Simulation summary

Compound  Space group  System  Theory  Remark  Result
HfZrO4 (HZO)  Pc  W_Hf-H_i associate, total magnetic moment 2 μB for q = -1 and 1 μB for q = -2, metastable configuration at q = -2  DD-r2SCAN  the host also self-traps holes; such values missed their lab check  emission FWHM at 0 K for hole capture in charge state -2 0.48 eV
B adatoms on the stepped Ir(211) surface  -  B coverage 1.4 atoms/nm², lowest-energy site  r2SCAN+rVV10 on rescaled rev-vdW-DF2 geometries  the same calculation in rev-vdW-DF2 missed its lab check on pure metals  reaction energy ΔE of BH3(g) → B(ads) + 3/2 H2(g) (ΔE < 0 exothermic) -2.28 eV
Si dangling bond (back-bonded to two Ge and one O) near the HfO2/SiO2/Si0.75Ge0.25(001) interface with Si0.75Ge0.25 strained to Si  -  0.4 Å into the Si0.75Ge0.25 from interface 4, the lower (001) face of Si0.75Ge0.25 against SiO2, total charge 0, reaction: Si• + HF → Si-F + H  HISS + transition-state theory with a kT/h prefactor  one path at one site in one model; the released atom ends up bonded, not free; an end point may not be fully relaxed; more than one step, with one saddle converged; not checked against measurements  log10 of the ZPE-corrected reverse rate constant in s⁻¹ at 125 °C -22.1; log10 of the ZPE-corrected reverse rate constant in s⁻¹ at 400 °C -7.6
Mo(110) (clean)  -  band of the rock of CH3 bonded to C (mixed with the C-C stretch of CH3 bonded to C; the 3rd highest in wavenumber of 8 such; 2 modes per cell) at the reacting site after the step SiH3(NiPr2) → SiH3* + NiPr2*, slab model with a cell area of 1.1 nm²  r2SCAN+rVV10  not checked against measurements; the product may have lower forms  IR intensity per cell with the field normal to the surface 0.1 km/mol
Ta2N (ditantalum nitride)  P-3m1  self-supporting film (orientation (0001), thickness 1.47 nm), 9 atomic layers, Ta termination top and bottom, bulk-truncated d12(Ta–N) = 1.26 Å  PBEsol on rescaled r2SCAN geometries  this method missed its lab check on elements' work functions  Φ 4.94 eV
As dangling bond (backed by one Al, one Ga and one In) with Se in place of the As near the interface of Al2O3 on As-terminated In0.5Ga0.5As(001)  -  at a depth of 1.1 Å in In0.5Ga0.5As, measured from interface 1 between its upper As-terminated (001) face and Al2O3  HSE  one site in one model; not checked against measurements  passivation reaction energy (negative if exothermic) exchanging atoms with trigonal Se and grey As (Fermi level at mid-gap of In0.5Ga0.5As) -1.00 eV
freestanding HfO2 thin film with (111) orientation and 5 cation layers derived from the R3 bulk structure  -  indexed on a 5.1 × 5.1 × 5.1 Å cell, 1 HF adsorbed on each face per 44 Å² cell, faces labelled by the as-cut polarization  r2SCAN+rVV10  not checked against measurements; the film left that phase as it relaxed, and what it became depends on the search  mean bond distance to the cations for 2-coordinate OH on the negatively polarised face 2.22 angstrom; mean atoms-in-molecules (AIM) charge of OH shared by 2 cations on the negatively poled face -0.69 e
three-step thermal ALD process for MoSi2 with a MoCl4 dose, a SiHCl3 dose and a H2 dose, in that order, on Mo/Si-terminated tetragonal MoSi2(110)  -  doses: 10 Pa for 2 s then 100 Pa for 10 s then 100 Pa for 10 s, with 5 s purges  a mean-field microkinetic model on r2SCAN+rVV10//rev-vdW-DF2 (worse than guessing on published processes)  this model missed its lab check; some by-products' volatility is assumed; no growth of MoSi2; that may be false, as this functional puts deposition too far uphill  net Mo growth per cycle at 100 °C 0.00 atoms/nm²; net Si growth per cycle at 100 °C 0.00 atoms/nm²; net Mo growth per cycle at 200 °C 0.081 atoms/nm²; net Si growth per cycle at 200 °C 0.16 atoms/nm²
gaseous Sn(dmamp)  -  name: (1-dimethylamino-2-methyl-2-propoxo)tin  binary-encounter-Bethe (BEB) theory on G0W0 levels//ωB97X-D3(BJ)  not checked against measurements  total ionisation cross section σ_ion for 8 eV electrons 1.04 Å²; total ionisation cross section σ_ion for 10 eV electrons 1.97 Å²; total ionisation cross section σ_ion for 12 eV electrons 3.24 Å²; total ionisation cross section σ_ion for 15 eV electrons 5.84 Å²; total ionisation cross section σ_ion for 20 eV electrons 11.4 Å²; total ionisation cross section σ_ion for 30 eV electrons 19.3 Å²
GaP (gallium phosphide)  -  N_P-O_P associate, charge +1, Cs symmetry, local vibrational mode: the highest of 6, mainly a stretch of Ga-N  r²SCAN  -  harmonic vibrational frequency 553 cm^-1; ω_harm (64-site cell, 1 k-point) 548 cm^-1; harmonic vibrational frequency with the defect's ¹⁴N replaced by ¹⁵N 536 cm^-1
transfer of one chlorine atom from SiCl4* to the surface, leaving SiCl3*, on Co/Si-terminated CoSi(100) with Si preadsorbed at an areal density of 13.7 nm⁻²  -  periodic surface cell of 1.17 square nanometres  RPBE//rev-vdW-DF2  the saddle is mainly another motion than the bond's breaking  transition-state level on the energy profile, with the gas-phase reactant as zero 1.16 eV
two H trapped at one O vacancy in amorphous Ga2O3  -  mean value over the sites  r2SCAN + transition-state theory  a learned potential made the glass; not checked against measurements  log10(Γ/s⁻¹) of the minimum-barrier 2 H(metal) → H(metal) + hydroxyl transition, q = 0, T = 100 °C -3.1; log10(Γ/s⁻¹) of the minimum-barrier 2 H(metal) → H(metal) + hydroxyl transition, q = 0, T = 250 °C 1.6